DFT results

* Co3PtNi3 (space group P63/m), (0001) surface, 10.2 Å film: r2SCAN+rVV10 near-Fermi-level density of states (DOS, window half-width ≈ 0.2 eV) 0.983 states/eV per atom, spin polarization near the Fermi level -67.68 %, maximum atom-resolved spin moment 2.117 μB
* MnCr2WO8 (space group Cmmm), (010) surface, 9.6 Å film: PBEsol (remark: not the ground state) near-Fermi-level density of states (DOS, window half-width ≈ 0.2 eV) 0.301 states/eV per atom, spin polarization near the Fermi level 72.64 %, maximum atom-resolved spin moment 2.843 μB
* (111) L12 TaRh3 surface (space group No. 221), d_slab = 4.4 Å: optB88-vdW near-Fermi-level density of states (DOS, window half-width ≈ 0.2 eV) 1.087 states/eV per atom
* ScV2Ga4 (space group I4/mmm), (101) surface, 12.0 Å film: WC near-Fermi-level density of states (DOS, window half-width ≈ 0.2 eV) 0.826 states/eV per atom